Computed values

Calculations on Sc3CuO6 (P-1) (-1.5% biaxial strain in the (010) plane) with DFT (PBEsol) yield a volume per atom of 10 Å³/atom.
Calculations on SrTiSi2O7 (Cmcm) (+1.5% uniaxial strain along [001]) with HISS yield a volume per atom of 12 Å³/atom.
Calculations on ScAgCd2 (Fm-3m) with hybrid DFT (HSE06) (remark: without LO-TO splitting) yield a maximum zone-center phonon frequency (no LO-TO splitting) of 208 cm^-1.
With DFT (r2SCAN), we obtain for SnHgCu₂Se₂Te₂ (Fmm2, orthorhombic) (under uniaxial strain of -1% in the [010] direction) a lattice parameter a of 8.494 angstrom, a b lattice parameter of 8.599 angstrom, a c-axis length of 11.98 angstrom, a crystal density of 6.524 g cm⁻³, an average nearest-neighbor distance of 2.529 angstrom and a distance from copper to the closest atom in its first coordination shell of 2.446 angstrom.